Computed values

- B2 O3 [Pbcn]: r²SCAN density 3.09 g/cm³, E_hull (compound itself excluded from the hull) 23 meV per atom, cohesive energy E_c 6.70 eV atom⁻¹ [lab value: B2 O3 (amorphous, glass): density 1.83 g/cm³ (water-free reference density); B2 O3 (phase not stated): cohesive energy 6.467 eV per atom (heats of formation)]
- Bi1 F6 Lu1 [P21/m]: r²SCAN density 8.04 g/cm³, E_hull (compound itself excluded from the hull) 6 meV per atom, cohesive energy E_c 4.98 eV atom⁻¹
- C2 Cr1 N1 Ti2 [P-3m1]: r²SCAN density 5.41 g/cm³, E_hull (compound itself excluded from the hull) 20 meV per atom, cohesive energy E_c 6.46 eV atom⁻¹
- Ba1 O1 [Cmcm]: r²SCAN density 5.78 g/cm³, E_hull (compound itself excluded from the hull) 28 meV per atom, cohesive energy E_c 5.17 eV atom⁻¹ [lab value: Ba1 O1 (Fm-3m): cohesive energy 984 kJ/mol (heats of formation); Ba1 O1 (cubic, Fm-3m): density 5.992 g/cm³ (single crystal, 298 K)]